According to ωB97M-V/C-PCM//B3LYP-D4 with no outer waters, the aqueous equilibrium [Ga(H2O)6]³⁺ + C10H8N2 ⇌ [Ga(C10H8N2)(H2O)4]³⁺ + 2 H2O (ligand, in any protonation state: 2,2′-bipyridine) (remark: the same calculation in ωB97M-V/SMD missed its lab check) has a log10 of the stability constant at 25 °C of 17.7.
According to ωB97M-V/SMD//B3LYP-D4 with no outer waters, the aqueous equilibrium [Ir(H2O)6]³⁺ + C2H4NO2⁻ ⇌ [Ir(C2H4NO2)(H2O)4]²⁺ + 2 H2O (ligand, in any protonation state: glycinate) (remark: this method missed its lab check; the method's mean absolute error on like measurements is 9.3 log units) has a log10 of the stability constant at 25 °C of 30.5 and a standard-state reaction Gibbs free energy (25 °C) of -174.2 kJ mol⁻¹.
According to ωB97M-V/SMD//B3LYP-D4 with 12 explicit outer waters, the aqueous equilibrium [Hg(C2H3O2)(H2O)3]⁺ + C2H3O2⁻ + H2O ⇌ [Hg(C2H3O2)2(H2O)4] (ligand, in any protonation state: acetate) (remark: this method missed its lab check; the method's mean absolute error on like measurements is 2.5 log units; a structure keeps a stray imaginary mode) has a log10 of the stability constant at 25 °C of 3.6 and a standard-state reaction Gibbs free energy (25 °C) of -20.7 kJ mol⁻¹.
At the ωB97M-V/C-PCM//B3LYP-D4 with no outer waters level, the ligand-exchange equilibrium [Co(H$_2$O)$_6$]²⁺ + C$_6$H$_{15}$NO$_3$ ⇌ [Co(C$_6$H$_{15}$NO$_3$)(H$_2$O)$_2$]²⁺ + 4 H$_2$O in water (ligand, in any protonation state: triethanolamine) (remark: the same calculation in ωB97M-V/SMD missed its lab check) shows a log10 of the stability constant at 25 °C of 9.4.